Computed values

| formula | symmetry | case | theory | remark | result |
|---|---|---|---|---|---|
| Cu3La3Sb4 | I-43d | - | r2SCAN meta-GGA | - | clamped-ion dielectric permittivity ε(∞) 21.7; ionic dielectric constant ε_ion 5.75; n 4.66; birefringence Δn 0.000; R (below Eg) 0.418; high-frequency polarizability α∞ 50.4 Å³ per formula unit |
| scheelite WCaO4 | - | electron carriers | HSE06 + spin-orbit coupling | - | S at carrier concentration 1e+18 cm⁻³ and T = 600 K -761 μV/K; S at carrier concentration 1e+19 cm⁻³ and T = 600 K -562 μV/K; S at carrier concentration 1e+20 cm⁻³ and T = 600 K -366 μV/K; S at carrier concentration 1e+21 cm⁻³ and T = 600 K -181 μV/K |
| NH4V(HPO3)2 | Cmc21 | - | r2SCAN+U+rVV10 and HSE06 | signs depend on the cell's orientation | piezoelectric stress coefficient e15 0.23 C/m²; piezoelectric stress coefficient e24 0.13 C/m²; piezoelectric stress coefficient e31 0.10 C/m²; piezoelectric stress coefficient e32 0.02 C/m²; piezoelectric stress coefficient e33 0.27 C/m² |
| Ca2LiSiN3 | P21/c | electron carriers | HSE06 + spin-orbit coupling | - | S at carrier concentration 1e+18 cm⁻³ and T = 600 K -620 μV/K; S at carrier concentration 1e+19 cm⁻³ and T = 600 K -424 μV/K; S at carrier concentration 1e+20 cm⁻³ and T = 600 K -247 μV/K; S at carrier concentration 1e+21 cm⁻³ and T = 600 K -102 μV/K |
| Ga7ScN8 | Cm | - | r2SCAN meta-GGA | - | mean linear CTE at 300 K 3.9 ppm/K; mean CLTE, 300 K to 1000 K 5.4 ppm/K; fully quasi-harmonic thermal expansion coefficient at 300 K 3.9 ppm/K; average Gruneisen parameter at 300 K 0.85; thermal pressure slope αV·KT at 300 K 2.1 MPa/K; relative volume increase due to zero-point motion 0.69 % of volume |
| SrO2 | C2/c | evaluated at temperature T = 300 K | r2SCAN meta-GGA | - | median free path ℓ of the phonons that carry heat 13 nm; median group speed of heat-conducting phonon modes 2.8 km/s; median relaxation time τ of the heat carriers 4.5 ps |
| SnPtZr | F-43m | - | r2SCAN meta-GGA | - | maximum longitudinal piezoelectric stress coefficient 0.02 C/m²; piezoelectric coefficient d33 maximized over crystal orientation 0.1 pC/N; maximum shear piezoelectric coefficient d 0.2 pC/N; absolute value of the hydrostatic piezoelectric charge coefficient 0.0 pC/N; highest longitudinal piezoelectric coefficient g 0.8 mV m/N; maximum thickness-mode electromechanical coupling coefficient k_t² 0.0 % |
| TaNbO2N2 | C2/m | at 300 K | r2SCAN meta-GGA | - | force from third-order IFCs as % of that from second-order IFCs at classical thermal displacements 13; four-phonon scattering as a percentage of all scattering of heat-carrying phonons 7; coherence contribution to lattice thermal conductivity in percent 5 |
| Pt3FeO8 | P63mc | - | r2SCAN meta-GGA | - | mean onsite force constant of the iron atoms 166 N/m; mean onsite force constant of the platinum atoms 682 N/m; mean onsite force constant of the oxygen atoms 238 N/m |
| GaAsO4 | C2221 | - | r2SCAN meta-GGA | - | stiffness matrix element C44 38.1 GPa; stiffness matrix element C55 38.1 GPa; stiffness matrix element C66 19.8 GPa |
| Sc6IrO12 | R-3 | at 300 K | r2SCAN meta-GGA | - | lattice thermal conductivity κL in the a direction 6.1 W m⁻¹ K⁻¹; lattice thermal conductivity along the b axis 6.1 W m⁻¹ K⁻¹; lattice thermal conductivity along the c axis 7.5 W m⁻¹ K⁻¹ |
| YAlO3 | Pnma | - | r2SCAN meta-GGA | - | mean onsite force constant of the yttrium atoms 241 N/m; mean onsite force constant of the aluminum atoms 322 N/m; mean onsite force constant of the oxygen atoms 230 N/m |
| BiMgBa2Sb | Cmc21 | - | r2SCAN+rVV10 | - | lattice vibrational free energy at 50 K 17 meV atom⁻¹; lattice vibrational free energy at 100 K 9 meV atom⁻¹; lattice vibrational free energy at 200 K -21 meV atom⁻¹; lattice vibrational free energy at 298 K -64 meV atom⁻¹; lattice vibrational free energy at 600 K -239 meV atom⁻¹; lattice vibrational free energy at 1000 K -531 meV atom⁻¹ |
| CdKSb | P4/nmm | hole carriers | r2SCAN + spin-orbit coupling | The undoped crystal's own electrons and holes change the coefficient by 10 μV/K or more up to 10²⁰ per cm³ at 300 K, up to 10²⁰ at 600 K and up to 10²⁰ at 900 K, and the second set's often at heavier doping and lower temperature too. Those values, of which some even have their sign reversed, hang on the gap, and on giving electrons and holes the same relaxation time. r2SCAN usually makes a gap too narrow. HSE06 gives these bands a gap of 0.14 eV | maximum S²σ/τ at 900 K for abs(S) ≥ 100 μV/K 29 ×10¹⁰ W/(m K² s) |
| Ba2GeP2 | P21/c | hole carriers | r2SCAN + spin-orbit coupling | The undoped crystal's own electrons and holes change the coefficient by 10 μV/K or more up to 10¹⁸ per cm³ at 600 K and up to 10¹⁹ at 900 K, and the second set's often at heavier doping and lower temperature too. Those values, of which some even have their sign reversed, hang on the gap, and on giving electrons and holes the same relaxation time. r2SCAN usually makes a gap too narrow. HSE06 gives these bands a gap of 0.94 eV | largest ratio of power factor to scattering time at 300 K 7.6 ×10¹⁰ W/(m K² s); largest ratio of power factor to scattering time at 600 K 17 ×10¹⁰ W/(m K² s); largest ratio of power factor to scattering time at 900 K 20 ×10¹⁰ W/(m K² s) |
| IrLaO3 | Pnma | - | r2SCAN meta-GGA | - | max. phonon frequency 627 1/cm; mean vibrational frequency 309 1/cm; Debye temperature ΘD based on the mean phonon frequency ⟨ω⟩ 594 K; largest gap in the phonon spectrum 24 1/cm; vibrational energy at 0 K 57.5 meV atom⁻¹; specific heat cv at 298 K 0.266 J g⁻¹ K⁻¹ |
| V2NdK3O8 | P21/m | - | r2SCAN meta-GGA | has imaginary modes | clamped-ion dielectric permittivity ε(∞) 3.22; n 1.79; birefringence Δn 0.077; R (below Eg) 0.081; high-frequency polarizability α∞ 22.4 Å³ per formula unit; wavenumber of the highest-lying longitudinal polar phonon 940 1/cm |
| Al2Ga2Bi2O9 | Pbam | evaluated at temperature T = 300 K | r2SCAN meta-GGA | - | lattice thermal conductivity along the a axis within a single 100 nm grain 3.0 W m⁻¹ K⁻¹; intragranular κ_lat along the b axis (grain size 100 nm) 3.4 W m⁻¹ K⁻¹; κL ∥ c (within one 100 nm grain) 5.0 W m⁻¹ K⁻¹ |
| CaUO4 | R-3m | holes | r2SCAN + spin-orbit coupling | - | largest ratio of power factor to scattering time at 300 K 32 ×10¹⁰ W/(m K² s); largest ratio of power factor to scattering time at 600 K 35 ×10¹⁰ W/(m K² s); largest ratio of power factor to scattering time at 900 K 33 ×10¹⁰ W/(m K² s) |
| TiHoSi | P4/nmm | - | r2SCAN meta-GGA | - | one-dimensional rms displacement of Ho atoms at 0 K 0.033 angstrom; one-dimensional rms displacement of Ti atoms at 0 K 0.043 angstrom; one-dimensional rms displacement of Si atoms at 0 K 0.050 angstrom |
| PdSO4 | C2/c | evaluated at temperature T = 300 K | r2SCAN meta-GGA | - | wavenumber below which modes carry 50% of the heat in a polycrystal with 100 nm grains 71 1/cm; wavenumber below which modes carry 90% of the heat in a polycrystal with 100 nm grains 183 1/cm |
| C49 ZrSi2 | - | - | r2SCAN meta-GGA | - | average linear thermal expansion coefficient at 1000 K 9.8 ppm/K; average linear thermal expansion coefficient at 1300 K 9.9 ppm/K |
| X1-Tm2SiO5 | - | evaluated at temperature T = 300 K | r2SCAN meta-GGA | - | lattice thermal conductivity along the a axis within a single 100 nm grain 1.9 W m⁻¹ K⁻¹; intragranular κ_lat along the b axis (grain size 100 nm) 3.0 W m⁻¹ K⁻¹; κL ∥ c (within one 100 nm grain) 3.1 W m⁻¹ K⁻¹ |
| BaHf(BO3)2 | R-3c | - | r2SCAN meta-GGA | without LO-TO splitting | highest Γ-point phonon frequency 1263 1/cm |